crystal, case, theory, remark, result
the second transition state in the aqueous cleavage of the Si-H bond of SiH(SiH3)2-H (a cluster model of silicon) by F⁻, "1 further explicit water, etchant at 1 mol/L, associative path; at this point: Si-H breaks and H transfer", ωB97M-V/SMD//B3LYP-D4, -, bond order (Wiberg) of the Si–H linkage to the departing fragment 0.06; IAO net charge q(Si) of the central atom 0.70 e; leaving-hydrogen IAO charge -0.15 e
first transition state in the aqueous cleavage of the Si-H bond of Si(GeH3)(SiH3)2-H (a cluster model of SiGe) by OH⁻, "3 further explicit waters, etchant at 1 mol/L, associative path; at this point: Si-O forms", ωB97M-V/SMD//B3LYP-D4, -, bond order (Wiberg) of the Si–H linkage to the departing fragment 0.94; IAO net charge q(Si) of the central atom 0.19 e; leaving-hydrogen IAO charge -0.11 e; WBI of the forming Si–O bond 0.14
intermediate in the aqueous cleavage of the Si-H bond of Si(OSiH3)3-H (a cluster model of silicon's native oxide) by HO2⁻ (keeping its O-O bond), "3 further explicit waters, etchant at 1 mol/L, associative path; at this point: adduct", ωB97M-V/SMD//B3LYP-D4, -, bond order (Wiberg) of the Si–H linkage to the departing fragment 0.80; IAO net charge q(Si) of the central atom 1.60 e; leaving-hydrogen IAO charge -0.23 e
the first transition state in the aqueous cleavage of the Si-H bond of Si(SiH3)(OH)2-H (a cluster model of silicon) by OH⁻, "3 further explicit waters, etchant at 1 mol/L, associative path; at this point: Si-O forms", ωB97M-V/SMD//B3LYP-D4, -, bond order (Wiberg) of the Si–H linkage to the departing fragment 0.82; IAO net charge q(Si) of the central atom 1.23 e; leaving-hydrogen IAO charge -0.25 e; WBI of the forming Si–O bond 0.17
second transition state in the aqueous cleavage of the Si-H bond of Si(GeH3)2(OH)-H (a cluster model of SiGe) by HF, "3 further explicit waters, etchant at 1 mol/L, associative path; at this point: Si-H breaks and H transfer", ωB97M-V/SMD//B3LYP-D4, -, bond order (Wiberg) of the Si–H linkage to the departing fragment 0.37; IAO net charge q(Si) of the central atom 1.06 e; leaving-hydrogen IAO charge -0.28 e
the transition state in the aqueous oxidation of the Si-H bond of SiH(GeH3)2-H (a cluster model of SiGe) by peracetic acid, "3 further explicit waters, etchant at 1 mol/L, one-step oxidation; at this point: Si-O forms, H-O forms, Si-H breaks, O-O breaks and 2 H transfers", ωB97M-V/SMD//B3LYP-D4, "probably too high, as this functional overestimates saddles with a long O-O bond", bond order (Wiberg) of the Si–H linkage to the departing fragment 0.62; IAO net charge q(Si) of the central atom 0.33 e; leaving-hydrogen IAO charge 0.00 e; WBI of the forming Si–O bond 0.12
transition state in the aqueous cleavage of the Si-H bond of Si(SiH3)3-H (a cluster model of silicon) by HF with acetic acid, "3 further explicit waters, etchant at 1 mol/L, its parts already together, direct path with no adduct; at this point: Si-F forms, Si-H breaks and 5 H transfers", ωB97M-V/SMD//B3LYP-D4, -, bond order (Wiberg) of the Si–H linkage to the departing fragment 0.40; IAO net charge q(Si) of the central atom 0.38 e; leaving-hydrogen IAO charge -0.30 e; WBI of the forming Si–F bond 0.37
intermediate in the aqueous oxidation of the Si-H bond of SiH(SiH3)2-H (a cluster model of silicon) by HO2⁻, "1 further explicit water, etchant at 1 mol/L, multistep oxidation; at this point: adduct", ωB97M-V/SMD//B3LYP-D4, -, "bond order (Wiberg) of the Si–H linkage to the departing fragment 0.90; IAO net charge q(Si) of the central atom 0.40 e; leaving-hydrogen IAO charge -0.17 e; WBI(Si–O, new bond) 0.35"
first transition state in the aqueous cleavage of the Si-H bond of Si(GeH3)2F-H (a cluster model of SiGe) by HF, "3 further explicit waters, etchant at 1 mol/L, associative path; at this point: Si-F forms and H transfer", ωB97M-V/SMD//B3LYP-D4, -, bond order (Wiberg) of the Si–H linkage to the departing fragment 0.92; IAO net charge q(Si) of the central atom 0.82 e; leaving-hydrogen IAO charge -0.15 e; WBI of the forming Si–F bond 0.14
second transition state in the aqueous oxidation of the Si-H bond of SiH(SiH3)2-H (a cluster model of silicon) by H2O2 with NH3, "3 further explicit waters, etchant at 1 mol/L, its parts already together, multistep oxidation; at this point: H-O forms, Si-H breaks and O-O breaks", ωB97M-V/SMD//B3LYP-D4, -, bond order (Wiberg) of the Si–H linkage to the departing fragment 0.53; IAO net charge q(Si) of the central atom 0.50 e; leaving-hydrogen IAO charge -0.18 e
second transition state in the aqueous cleavage of the Si-H bond of Si(SiH3)F2-H (a cluster model of silicon) by HF, "3 further explicit waters, etchant at 1 mol/L, associative path; at this point: Si-H breaks and H transfer", ωB97M-V/SMD//B3LYP-D4, -, bond order (Wiberg) of the Si–H linkage to the departing fragment 0.33; IAO net charge q(Si) of the central atom 1.55 e; leaving-hydrogen IAO charge -0.27 e
the second transition state in the aqueous cleavage of the Si-H bond of Si(OSiH3)3-H (a cluster model of silicon's native oxide) by OH⁻, "3 further explicit waters, etchant at 1 mol/L, associative path; at this point: Si-H breaks", ωB97M-V/SMD//B3LYP-D4, -, bond order (Wiberg) of the Si–H linkage to the departing fragment 0.24; IAO net charge q(Si) of the central atom 1.82 e; leaving-hydrogen IAO charge -0.43 e
second transition state in the aqueous cleavage of the Si-H bond of Si(AsH2)(SiH3)(OH)-H (a cluster model of silicon with arsenic) by F⁻, "3 further explicit waters, etchant at 1 mol/L, associative path; at this point: Si-H breaks", ωB97M-V/SMD//B3LYP-D4, -, bond order (Wiberg) of the Si–H linkage to the departing fragment 0.05; IAO net charge q(Si) of the central atom 1.20 e; leaving-hydrogen IAO charge -0.54 e
third transition state in the aqueous cleavage of the Si-H bond of SiF3-H by HF2⁻, "3 further explicit waters, etchant at 1 mol/L, associative path; at this point: Si-H breaks and H transfer", ωB97M-V/SMD//B3LYP-D4, -, bond order (Wiberg) of the Si–H linkage to the departing fragment 0.33; IAO net charge q(Si) of the central atom 1.96 e; leaving-hydrogen IAO charge -0.23 e
the intermediate in the aqueous oxidation of the Si-H bond of Si(OSiH3)3-H (a cluster model of silicon's native oxide) by peracetic acid, "3 further explicit waters, etchant at 1 mol/L, multistep oxidation; at this point: adduct", ωB97M-V/SMD//B3LYP-D4, -, bond order (Wiberg) of the Si–H linkage to the departing fragment 0.80; IAO net charge q(Si) of the central atom 1.60 e; leaving-hydrogen IAO charge -0.22 e
first transition state in the aqueous oxidation of the Si-H bond of Si(SiH3)3-H (a cluster model of silicon) by HO2⁻, "3 further explicit waters, etchant at 1 mol/L, multistep oxidation; at this point: Si-O forms", ωB97M-V/SMD//B3LYP-D4, -, bond order (Wiberg) of the Si–H linkage to the departing fragment 0.81; IAO net charge q(Si) of the central atom 0.13 e; leaving-hydrogen IAO charge -0.23 e; WBI of the forming Si–O bond 0.19
second transition state in the aqueous oxidation of the Si-H bond of Si(NH2)3-H (a cluster model of hydrogen-rich nitride or polysilazane) by peracetic acid, "3 further explicit waters, etchant at 1 mol/L, multistep oxidation; at this point: H-O forms, Si-H breaks and O-O breaks", ωB97M-V/SMD//B3LYP-D4, -, bond order (Wiberg) of the Si–H linkage to the departing fragment 0.55; IAO net charge q(Si) of the central atom 1.58 e; leaving-hydrogen IAO charge -0.16 e
the second transition state in the aqueous oxidation of the Si-H bond of Si(OSiH3)3-H (a cluster model of silicon's native oxide) by H2O2 with NH3, "3 further explicit waters, etchant at 1 mol/L, its parts already together, multistep oxidation; at this point: H-O forms, Si-H breaks and O-O breaks", ωB97M-V/SMD//B3LYP-D4, -, bond order (Wiberg) of the Si–H linkage to the departing fragment 0.52; IAO net charge q(Si) of the central atom 1.70 e; leaving-hydrogen IAO charge -0.17 e
first transition state in the aqueous cleavage of the Si-H bond of Si(GeH3)2(OH)-H (a cluster model of SiGe) by HF2⁻, "3 further explicit waters, etchant at 1 mol/L, associative path; at this point: Si-F forms", ωB97M-V/SMD//B3LYP-D4, -, bond order (Wiberg) of the Si–H linkage to the departing fragment 0.87; IAO net charge q(Si) of the central atom 0.90 e; leaving-hydrogen IAO charge -0.19 e; WBI of the forming Si–F bond 0.21
first transition state in the aqueous cleavage of the Si-H bond of Si(OSiH3)3-H (a cluster model of silicon's native oxide) by NH2O⁻, "3 further explicit waters, etchant at 1 mol/L, associative path; at this point: Si-O forms", ωB97M-V/SMD//B3LYP-D4, -, bond order (Wiberg) of the Si–H linkage to the departing fragment 0.85; IAO net charge q(Si) of the central atom 1.66 e; leaving-hydrogen IAO charge -0.20 e; WBI of the forming Si–O bond 0.09
first transition state in the aqueous oxidation of the Si-H bond of Si(NH2)3-H (a cluster model of hydrogen-rich nitride or polysilazane) by HO2⁻, "3 further explicit waters, etchant at 1 mol/L, multistep oxidation; at this point: Si-O forms", ωB97M-V/SMD//B3LYP-D4, -, bond order (Wiberg) of the Si–H linkage to the departing fragment 0.82; IAO net charge q(Si) of the central atom 1.48 e; leaving-hydrogen IAO charge -0.26 e; WBI of the forming Si–O bond 0.17
the second transition state in the aqueous oxidation of the Si-H bond of Si(GeH3)2(OH)-H (a cluster model of SiGe) by peracetic acid, "3 further explicit waters, etchant at 1 mol/L, multistep oxidation; at this point: 2 H transfers", ωB97M-V/SMD//B3LYP-D4, -, bond order (Wiberg) of the Si–H linkage to the departing fragment 0.87; IAO net charge q(Si) of the central atom 0.79 e; leaving-hydrogen IAO charge -0.17 e
first transition state in the aqueous oxidation of the Si-H bond of Si(GeH3)2(OH)-H (a cluster model of SiGe) by H2O2, "3 further explicit waters, etchant at 1 mol/L, multistep oxidation; at this point: Si-O forms and H transfer", ωB97M-V/SMD//B3LYP-D4, -, bond order (Wiberg) of the Si–H linkage to the departing fragment 0.79; IAO net charge q(Si) of the central atom 0.81 e; leaving-hydrogen IAO charge -0.25 e; WBI of the forming Si–O bond 0.32
first transition state in the aqueous cleavage of the Si-H bond of SiH2(SiH3)-H (a cluster model of silicon) by F⁻, "3 further explicit waters, etchant at 1 mol/L, associative path; at this point: Si-F forms", ωB97M-V/SMD//B3LYP-D4, -, bond order (Wiberg) of the Si–H linkage to the departing fragment 0.94; IAO net charge q(Si) of the central atom 0.48 e; leaving-hydrogen IAO charge -0.16 e; WBI of the forming Si–F bond 0.18